Calculated properties

r2SCAN meta-GGA gives CuCPS (Pm, monoclinic) an energy relative to the R3m order with 40% unlike pairs of -47.21 meV/atom. r2SCAN meta-GGA predicts that MgHg2ZnTe4 (R3m, rhombohedral) (R3m order with 10% unlike pairs) has an energy relative to the R3m order with 40% unlike pairs of -2.127 meV/atom. DFT-LDA predicts that ZrTeFI (P1, triclinic) (remark: doubtful: it includes the strain energy of another functional's geometry) has an energy relative to the R3m order with 40% unlike pairs of 11.00 meV/atom. r2SCAN meta-GGA predicts that InBiSe2 (R3m, rhombohedral) (R3m order with 55% unlike pairs) has an energy relative to the R3m order with 40% unlike pairs of 27.88 meV/atom.